r2SCAN meta-GGA predicts that Rh2Cu3Zn3 (Pmmm) has a density of states at the Fermi level of 0.26 per eV per atom. r²SCAN+rVV10 gives TlPb2YCl8 (P2/m) a principal component of the electric field gradient at the thallium site of 6.76 ×10²¹ V/m², a quadrupole asymmetry parameter for thallium of 0.05, a principal component of the electric field gradient at the lead site of -10.3 ×10²¹ V/m², a quadrupole asymmetry parameter for lead of 0.80, a principal component of the electric field gradient at the yttrium site of 1.95 ×10²¹ V/m² and a quadrupole asymmetry parameter for yttrium of 0.30. r²SCAN+rVV10 gives Sr2PaSe4 (Pbam) a Pa spin moment magnitude (with SOC) of 0.90 μ_B. r2SCAN meta-GGA gives PtAsP (P21/c) an ε′(633 nm) of 24 and an Im(ε) at 633 nm of 20. r2SCAN meta-GGA gives Ni17S18 (R-3m) an average Bader volume of Ni of 9.8 Å^3 and an average Bader volume of S of 18.3 Å^3. r2SCAN meta-GGA gives YMnFeP2 (I-4m2) a principal component of the electric field gradient at the iron site of 1.63 ×10²¹ V/m², a quadrupole asymmetry parameter for iron of 0.99, a principal component of the electric field gradient at the phosphorus site of 5.56 ×10²¹ V/m² and a quadrupole asymmetry parameter for phosphorus of 0.41. r2SCAN meta-GGA predicts that ordered Mn3Ge0.5Si0.5 (P4/mmm) has an imaginary part of the interband dielectric function at 3 eV of 17 and an imaginary part of the interband dielectric function at 5 eV of 9.5. r²SCAN+rVV10 gives W3MoSe4S4 (P3m1) an average W Bader charge of 1.37 e, an average Mo Bader charge of 1.03 e, an average Se Bader charge of -0.54 e and an average S Bader charge of -0.74 e. r2SCAN meta-GGA predicts that V3W3Ge2 (R32) has an ωp of 3.25 eV, a square root of the mean-square Fermi velocity of 3.83 ×10⁵ m/s, a product of electrical resistivity ρ and carrier mean free path λ of 18.3 ×10⁻¹⁶ Ω m², a minimum plasma frequency of 3.23 eV, a maximum plasma frequency of 3.29 eV and a figure of merit ρλ along the optimal transport axis of 18.0 ×10⁻¹⁶ Ω m². r²SCAN+U predicts that AcCoNbO6 (C2) has a calculated minimum direct band gap of 2.07 eV and a calculated Eg (with SOC) of 1.97 eV. r²SCAN+rVV10 gives LaY2ScSb4 (P2/m) a Fermi-level density of states g(EF) in the presence of SOC of 0.13 per eV per atom. r2SCAN meta-GGA predicts that ZnAl2SiO6 (C2/c) has a stiffness matrix element C46 of 11.1 GPa. r2SCAN meta-GGA gives CaYCuSi3 (Fmmm) (remark: metallic, and in good metals electrons carry most of the heat) a B/G of 1.32, a compressional wave velocity of 6.72 km/s, a transverse sound velocity of 4.12 km/s, a mean sound velocity vm of 4.55 km/s, a Debye temperature TD of 505 K and a lower limit of lattice thermal conductivity of 1.2 W/m-K. r²SCAN+U+rVV10 predicts that Cu(OH)F (P21/c) has a mean atomic spin moment of copper including its induced spin density of 1 μ_B. r2SCAN meta-GGA predicts that BiRe2O6 (C2/c) has a principal component of the electric field gradient at the bismuth site of -44.7 ×10²¹ V/m², a quadrupole asymmetry parameter for bismuth of 0.32, a Bi NQCC (absolute value) of 456 MHz, a highest Bi NQR frequency of 75.4 MHz, a principal component of the electric field gradient at the rhenium site of 5.09 ×10²¹ V/m² and a quadrupole asymmetry parameter for rhenium of 0.69. r2SCAN meta-GGA gives CuMgAuO4 (Imma) an effective electron mass in the a direction of 0.81 m0 and a conduction-band effective mass along b of 1.2 m0.